Compound, Case, Functional, Remark, Total-energy change for uptake of that nitrogen atom by the electrode [eV]
a shorted capacitor of wurtzite Al0.67Sc0.33N (0001) between Al(111) electrodes, "8 cation planes thick, ordered alloy with zigzag chains of the rarer cation, fcc Al strained to fit the film, abrupt single-domain model, polarized from bottom to top, with one N moved from the film's outermost layer into the electrode at the bottom interface, one per 55 Å², neutral cell", PBEsol with a finer k-mesh on r²SCAN+rVV10 geometries, not checked against measurements; an electrode reconstructed, 1.63
a shorted capacitor of wurtzite AlN (0001) between NiAl(110) electrodes, "8 cation planes thick, CsCl-type NiAl strained to fit the film, abrupt single-domain model, polarized from bottom to top, with one N moved from the film's outermost layer into the electrode at the top interface, one per 42 Å², neutral cell", PBEsol with a finer k-mesh on r²SCAN+rVV10 geometries, not checked against measurements; the electrode is strained by up to 6.0%; includes a slide or shear of the stack; includes the electrode's rearranging, 4.02
shorted MIM capacitor with a wurtzite Al0.67Sc0.33N(0001) dielectric and W(110) electrodes, "8 cation planes thick, ordered alloy with zigzag chains of the rarer cation, bcc W strained to fit the film, abrupt single-domain model, polarized from bottom to top, with one N moved from the film's outermost layer into the electrode at the top interface, one per 83 Å², neutral cell", PBEsol on r²SCAN+rVV10 geometries, not checked against measurements, 1.90